DFT results

PdAg4Au3 (C2/m) by r2SCAN → permittivity at 633 nm (ε1) -11, permittivity at 633 nm (ε2) 8.4